{"formula": "chlorinated α-Al2O3(0001), with 5.1 terminal Cl and 5.1 bridging OH per nm²", "case": "etch step *AlCl + *OH + HCl(g) → *AlCl-Cl + H2O(g) (HCl turning OH into H2O), 1.37 nm² cell", "xc": "ωB97M-V//r2SCAN+rVV10", "remark": "not checked against measurements", "activation barrier (from the adsorbed state) [eV]": 1.53, "transition-state energy (relative to the separated reactants) [eV]": 1.39}
{"formula": "Pt segregated to the coincidence interface between Mo(001) and TiN(001)", "case": "one solute atom per 0.79 nm², matched at 8:9 surface cells, rotated by 45°, TiN strained by -0.7% and -0.7%", "xc": "RPBE", "remark": "not checked against measurements; an idealized interface, with no sites tried inside the TiN", "segregation energy from a substitutional site in bulk Mo (negative if bound) (most stable site) [eV]": -2.58}
{"formula": "polar orthorhombic hafnium oxide", "sg": "Pca21", "case": "diffusion of the F_O-V_O complex, path: the lowest for long-range travel along one line, charge +3", "xc": "PBEsol", "remark": "the pair may not be bound; a rival form or path lies close; not checked against measurements", "lowest principal value of the saddle's elastic dipole less the ground state's orientation average (positive if it expands the crystal) [eV]": -3.1, "middle principal value of the saddle's elastic dipole less the ground state's orientation average (positive if it expands the crystal) [eV]": -0.5, "highest principal value of the saddle's elastic dipole less the ground state's orientation average (positive if it expands the crystal) [eV]": 9.7}
{"formula": "(0001) facet of a graphite crystal", "case": "one impact of a neutral 5 eV Ar atom, incident at 60° from the normal, on a line that passes 1.74 Å from C at the top and 1.03 Å from C at the top, slab at 0 K, depths below the host's highest atom, negative above it", "xc": "r2SCAN molecular dynamics", "remark": "the total energy wasn't well conserved; one trajectory, not a mean", "kinetic energy of the slab (at 88.4 fs) [eV]": 0.56, "kinetic energy of the slab (at 119.6 fs) [eV]": 0.61, "kinetic energy of the slab (at 135.2 fs) [eV]": 0.48, "kinetic energy of the slab (at 150.7 fs) [eV]": 0.48, "kinetic energy of the slab (at 181.9 fs) [eV]": 0.77, "kinetic energy of the slab (at 223.5 fs) [eV]": 0.93}
{"formula": "InGaZnO4", "sg": "P2/m", "case": "N on O's site, Ga and Zn ordered in rows, charge 0, spin 1/2, on the O site with 2 Ga and 2 Zn at a mean 2.03 Å, about Cs symmetry, nucleus: O with 1 Zn at 2.00 Å and 3 In at 2.15 to 2.16 Å, 2.93 Å from the atom with the most spin", "xc": "r2SCAN on HSE06 geometries", "remark": "in a test radical the isotropic part was over 25% off the all-electron value", "isotropic ¹⁷O hyperfine coupling a [MHz]": -9.56, "axial ¹⁷O hyperfine coupling b (A∥ = a + 2b) [MHz]": -4.72}
{"formula": "aqueous conversion of [Hf(C2O4)(OH)2(H2O)3] (pentagonal bipyramidal, singlet, ligand bound by 2 carboxyl O) to [Hf(C2O4)(OH)2(H2O)4] (dodecahedral, singlet, ligand bound by 2 carboxyl O)", "case": "balanced by liquid water; ligand, in any protonation state: oxalate", "xc": "PBE0-D3(BJ)/SMD//B3LYP-D4 with no outer waters", "remark": "not checked against measurements", "standard Gibbs energy change at 25 °C [kJ/mol]": 36.1}
{"formula": "gas-phase dissociative electron attachment e⁻ + 4-MeC6H4NH2 → C6H6N (SMILES Nc1cc[c]cc1) + CH3⁻", "case": "parent molecule: 4-methylaniline", "xc": "CCSD(T)//ωB97X-D3(BJ)", "remark": "not checked against measurements", "thermochemical threshold energy at 0 K [eV]": 4.36}
{"formula": "clean Ge(001)-2×1, strained by +1.5% in its plane", "case": "reaction GeH4(g) → GeH3* + H* (dissociative adsorption) at the two atoms of one dimer (bare Ge and bare Ge), 2.64 nm² cell", "xc": "r2SCAN+rVV10", "remark": "this method missed its lab check on barriers", "activation barrier (from the adsorbed state) [eV]": 0.58, "transition-state energy (relative to the separated reactants) [eV]": 0.18, "reverse barrier [eV]": 1.86, "overall barrier (largest rise from any state to a later one) [eV]": 0.58}
{"formula": "(111)-oriented CoSi2 with a bare surface ending in the atomic planes Si, Co, Si", "case": "O atom (bonded to N, and to Si of the surface) of intact adsorbed Co(CO)3(NO), coverage 0.91 per nm²", "xc": "r2SCAN ΔSCF on r2SCAN+rVV10 geometries", "remark": "its lab check passed, but had no case like this; at best metastable, as a reacted form is lower", "core-level O 1s binding energy (from the Fermi level, calibrated to one measured line) [eV]": 530.92}
{"formula": "bilayer of WSSe (S-W-Se from the bottom) in AbA BaB stacking", "case": "sites lettered from the bottom, anions in capitals", "xc": "rev-vdW-DF2", "remark": "not checked against measurements", "valence band maximum relative to the vacuum above [eV]": -4.583, "conduction band minimum relative to the vacuum above [eV]": -3.555}
{"formula": "clean NiSi(010) (Pnma setting, b the shortest axis)", "case": "surface Si atom (bonded to 4 Ni and Si, and to C of the adsorbate; level with the adsorbate-free surface's top heavy atom) beside intact adsorbed Mo(CO)6, coverage 0.89 per nm²", "xc": "r2SCAN ΔSCF on r2SCAN+rVV10 geometries", "remark": "its lab check passed, but had no case like this; the thin slab distorts; the surface is metastable, as it has a lower form; at best metastable, as a reacted form is lower; a bond of the surface opens", "core-level Si 2p3/2 binding energy (from the Fermi level, calibrated to one measured line) [eV]": 99.23, "core-level Si 2p3/2 binding-energy shift (relative to the substrate's own line) [eV]": -0.33, "initial-state part of the Si 2p3/2 shift (relative to the substrate's own line) [eV]": -0.36, "final-state (screening) part of the Si 2p3/2 shift (relative to the substrate's own line) [eV]": 0.03}
{"formula": "reaction Ir(C2H4)(Cp)* → Ir(Cp)* + C2H4* on Al/Ir-terminated IrAl(110)", "xc": "rev-vdW-DF2", "remark": "this method puts whole depositions too far uphill", "reaction energy (each species adsorbed separately) [eV]": -0.39}
{"formula": "gaseous Sb(OH)3", "case": "name: trihydroxoantimony", "xc": "ωB97M-V//ωB97X-D3(BJ)", "O 2p share of the orbital emptied by vertical ionization [%]": 48, "Sb 5p share of the orbital emptied by vertical ionization [%]": 25, "Sb 5s share of the orbital emptied by vertical ionization [%]": 22, "root-mean-square radius of the orbital emptied by vertical ionization [Å]": 1.8}
{"formula": "osmium", "sg": "P63/mmc", "case": "slip by 1/3[-1-123] on (11-22)", "xc": "LDA on r2SCAN geometries", "remark": "not checked against measurements", "unstable stacking fault energy (relaxed only along the normal) [mJ/m²]": 3403}
{"formula": "ScAl7N8", "sg": "Cm", "case": "interstitial Na, an ordered alloy", "xc": "r2SCAN with HSE06 band edges + a polaron self-interaction correction", "remark": "a lower state may be missing; the host's gap may be too narrow", "transition level above valence band (+1/0) [eV]": 4.69, "transition level below conduction band (+1/0) [eV]": 0.66}
{"formula": "CuI adsorbed on Al-terminated θ-CuAl2(001) precovered with 10.9 Al per nm²", "case": "1.46 nm² cell", "xc": "rev-vdW-DF2", "remark": "an adsorbed state may be short-lived; it may split as it lands", "net Bader charge on the adsorbate [e]": -1.90, "work function change on adsorption [eV]": 0.25, "highest harmonic wavenumber of the adsorbate [cm-1]": 171}
{"formula": "doubly H-occupied O vacancy in amorphous indium zinc oxide (In/Zn = 1/5)", "xc": "DD-PBE0", "remark": "a learned potential made the glass; not checked against measurements; in r2SCAN it would probably ionise first at some sites; a larger cell would probably lower r2SCAN's barrier at most sites", "standard deviation over sites of the lowest single-hop barrier (charge 0, from two H on metals to H2) [eV]": 0.25}
{"formula": "amorphous 3:1:1 indium-gallium-zinc oxide", "case": "O atom (neighbours Ga at 1.85 Å (which has 4 O), In at 2.10 Å (5 O), In at 2.19 Å (6 O)), defect-free, quenched sample 2", "xc": "LAK ΔSCF on r2SCAN geometries", "remark": "not checked against measurements; a learned potential made the glass", "core-level O 1s binding-energy shift (relative to its element's mean in the defect-free film) [eV]": 0.35}
{"formula": "wurtzite-structure Ga0.75Sc0.25N with 12.5% of its cation sites occupied by La", "case": "stress-free, one quasi-random Ga30Sc12La6N48 cell", "xc": "r2SCAN+rVV10", "remark": "not checked against measurements", "lattice constant a [Å]": 3.381, "lattice constant c [Å]": 5.269}
{"formula": "isolated system of one neutral beryllium atom and one neutral aluminum atom", "case": "lowest electronic state found, spin-unrestricted", "xc": "scalar-relativistic PBE0", "remark": "unlike r2SCAN's", "net number of unpaired spins (0.8 Å apart)": 1, "net number of unpaired spins (0.9 Å apart)": 1}
{"formula": "*HCN → *CH + *N on TaSi2(10-12) (Si-terminated)", "xc": "optB88-vdW//rev-vdW-DF2", "remark": "the same calculation in rev-vdW-DF2 missed its lab check", "activation barrier from the adsorbed reactant [eV]": 0.83, "energy of the transition state relative to the gas-phase reactant [eV]": -1.20}
{"formula": "bixbyite indium oxide", "sg": "Ia-3", "case": "substitutional Ce on the In site, on the 24d site with 6 O neighbours at a mean 2.19 Å", "xc": "r2SCAN", "Bader charge of the Ce atom (defect charge +1) [e]": 2.39}
{"formula": "Y3Rh2Si3", "sg": "Cmcm", "case": "r2SCAN structure, axes a < b < c", "xc": "PBEsol", "mean Fermi velocity [×10⁵ m/s]": 2.87}
{"formula": "the reaction CH3OH* → CH2OH* + H* on Ru(10-15) precovered with 1.8 PhEt per nm²", "case": "1.69 nm² cell, PhEt: ethylbenzene", "xc": "rev-vdW-DF2", "remark": "this method missed its lab check on clean surfaces' barriers", "activation barrier from the adsorbed reactant [eV]": 0.49, "reverse activation barrier from the separately adsorbed products [eV]": 0.82}